crystal & symmetry & system & method & remark & result \\
\hline
tetragonal Bi1 K2 Mg2 P1 & #99 & - & r²SCAN & - & lowest Γ-point phonon frequency excluding acoustic modes (imaginary reported as negative) 80.35 1/cm; average κL at 300 K 2.352 W/(m K); κL perpendicular to c at 300 K 2.974 W/(m K); c-axis lattice thermal conductivity at 300 K 1.108 W/(m K); average κL at 300 K (isotopically pure) 2.369 W/(m K) \\
Ruddlesden-Popper Sr3Fe2O6 & #139 & strained +3% in shear between [001] and [110] & rigid-ion Morse (force field) & not the ground state & lowest Γ-point phonon frequency excluding acoustic modes (imaginary reported as negative) 72.55 1/cm \\
hexagonal tungsten disilicide & - & under uniaxial strain of +1.6% in the [11-20] direction, other dimensions fixed & PET-MAD-S 1.6 (machine-learned potential) & - & lowest Γ-point phonon frequency excluding acoustic modes (imaginary reported as negative) 144.7 1/cm \\
α-GeTe & R3m & -0.5% uniaxial strain along [1-100] & r²SCAN & - & lowest Γ-point phonon frequency excluding acoustic modes (imaginary reported as negative) 105.9 1/cm \\